{"compound": "stannite-type ZnCu₂SiTe₄", "system": "+3% [110] uniaxial strain, lateral dimensions fixed", "method": "r2SCAN", "energy relative to the unstrained cell [meV/atom]": 6.897, "uniaxial stress, positive in tension [GPa]": 2.754}
{"compound": "Pb₆S₅Se", "space_group": "C2/m, #12", "system": "+1.6% strain applied along the [100] axis", "method": "r2SCAN", "energy relative to the unstrained cell [meV/atom]": 1.343, "uniaxial stress, positive in tension [GPa]": 1.025}
{"compound": "Al₅In₂As₄Sb₃", "space_group": "R3m, #160", "system": "+1.5% strain applied along the [0001] axis", "method": "PET-OMat-S (machine-learned potential)", "energy relative to the unstrained cell [meV/atom]": 1.718, "uniaxial stress, positive in tension [GPa]": 1.327}
{"compound": "Cd4HgO5", "space_group": "C2/m", "system": "+3.6% biaxial strain in the (001) plane", "method": "SevenNet-0 (machine-learned potential)", "energy relative to the unstrained cell [meV/atom]": 12.07, "mean in-plane stress, positive in tension [GPa]": 3.112}
{"compound": "Pd₃S", "space_group": "Cmcm, #63", "system": "biaxial ε∥ = -2%, (010) plane", "method": "MACE-MPA-0 (machine-learned potential)", "energy relative to the unstrained cell [meV/atom]": 5.703, "mean in-plane stress, positive in tension [GPa]": -2.951}
{"compound": "NaCsBr₂", "space_group": "P4/nmm, #129", "system": "+1.5% (001) biaxial strain, out-of-plane dimension fixed", "method": "PET-OMAD-S (machine-learned potential)", "energy relative to the unstrained cell [meV/atom]": 1.723, "mean in-plane stress, positive in tension [GPa]": 0.475}
{"compound": "Pd₁₀SeS₇", "space_group": "P1, #1", "system": "+2% [010] uniaxial strain, lateral dimensions fixed", "method": "PET-OMat-S (machine-learned potential)", "energy relative to the unstrained cell [meV/atom]": 3.412, "uniaxial stress, positive in tension [GPa]": 3.117}
{"compound": "Al₃Fe₅", "space_group": "Cmmm, #65", "system": "+1.5% [001] uniaxial strain, lateral dimensions fixed", "method": "PET-OMat-S (machine-learned potential)", "energy relative to the unstrained cell [meV/atom]": 2.154, "uniaxial stress, positive in tension [GPa]": 3.887}